CuAl2 (space group I4/mcm), free-standing 1.12 nm thick (101) film, 18 atomic layers, both faces Al-terminated and cut 0.34 Å above the next Cu layer, with 4.3 N atoms/nm² adsorbed in an ordered layer on the top face, 300 K, current along [1-1-1] by RPBE on rescaled r²SCAN geometries (remark: not checked against measurements; partly reconstructed from the ideal cut; for the clean film: partly reconstructed from the ideal cut) → ballistic conductance ratio G/G_clean (same crystallographic direction) 0.805